Formula  Space group  System  Functional  Remark  Result
Ba3Al3SiGe2  #155  +1.5% equibiaxial strain in (0001)  SCAN  -  density of states within about 0.2 eV of the Fermi level 0.505 states/eV per atom
MnP-type NiSi  -  +3.38% [100]/[010] shear strain  PBEsol  -  density of states within about 0.2 eV of the Fermi level 0.288 states/eV per atom
TaWC2  #123  -  rev-vdW-DF2  -  density of states within about 0.2 eV of the Fermi level 0.399 states/eV per atom; mean Fermi velocity 8.407 10⁵ m/s
TaPtSe4  #10  constrained to the TaPtS4 lattice  r2SCAN  -  density of states within about 0.2 eV of the Fermi level 0.591 states/eV per atom
RhIrNiAl  #160  -  LDA  -  density of states within about 0.2 eV of the Fermi level 1.327 states/eV per atom
CoAuIn3  #156  -  PBEsol  -  density of states within about 0.2 eV of the Fermi level 0.319 states/eV per atom
SrPtZnGa  #160  -  PBEsol  -  density of states within about 0.2 eV of the Fermi level 0.445 states/eV per atom; mean Fermi velocity 6.126 10⁵ m/s
CuIn2GeO6  #187  +1.5% equibiaxial strain in (11-20)  LDA  doubtful  density of states within about 0.2 eV of the Fermi level 0.140 states/eV per atom; spin polarisation near the Fermi level 8.26 %
AuCu2  #227  -  PBE  -  density of states within about 0.2 eV of the Fermi level 0.335 states/eV per atom
Au4SnSb  R3  at 8 GPa  PBE  -  density of states within about 0.2 eV of the Fermi level 0.341 states/eV per atom
ZnZr2  #139  -  PBEsol  -  density of states within about 0.2 eV of the Fermi level 1.062 states/eV per atom; mean Fermi velocity 2.895 10⁵ m/s
MoN  #194  -  PW91  -  density of states within about 0.2 eV of the Fermi level 0.376 states/eV per atom
CePdGa6  #123  -  MS2  doubtful  density of states within about 0.2 eV of the Fermi level 0.792 states/eV per atom; spin polarisation near the Fermi level 58.85 %
MnNi2Ge2  Cmcm  -3% biaxial strain in the (100) plane  SCAN  doubtful  density of states within about 0.2 eV of the Fermi level 1.299 states/eV per atom
HgIn  #166  -1.5% equibiaxial strain in (0001)  PBE  -  density of states within about 0.2 eV of the Fermi level 0.442 states/eV per atom; mean Fermi velocity 12.08 10⁵ m/s; mean in-plane stress, positive in tension -0.475 GPa
WVGe2  #25  -  TPSS  -  density of states within about 0.2 eV of the Fermi level 0.738 states/eV per atom; mean Fermi velocity 3.865 10⁵ m/s
AgLiCuS2  #119  -  RPBE  -  density of states within about 0.2 eV of the Fermi level 0.562 states/eV per atom
NbRuCoAl  #99  [001] axis strained uniaxially by +2%  PBEsol  -  density of states within about 0.2 eV of the Fermi level 0.803 states/eV per atom; mean Fermi velocity 2.714 10⁵ m/s; energy relative to the unstrained cell 4.291 meV/atom; uniaxial stress, positive in tension 4.633 GPa
Mo3Al  #71  -  PBE  -  density of states within about 0.2 eV of the Fermi level 0.769 states/eV per atom; mean Fermi velocity 3.702 10⁵ m/s
TiTaCu2  #225  -  revPBE  -  density of states within about 0.2 eV of the Fermi level 1.189 states/eV per atom; mean Fermi velocity 1.965 10⁵ m/s
PbNbO3  #221  -  PBE  -  density of states within about 0.2 eV of the Fermi level 0.378 states/eV per atom
SiPt  #119  -  PBEsol  -  density of states within about 0.2 eV of the Fermi level 0.458 states/eV per atom; mean Fermi velocity 7.545 10⁵ m/s
Zr4CN3  #65  [001] axis strained uniaxially by -1%  SCAN  -  density of states within about 0.2 eV of the Fermi level 0.271 states/eV per atom
BaHgPb  #12  -  PBEsol  -  density of states within about 0.2 eV of the Fermi level 0.236 states/eV per atom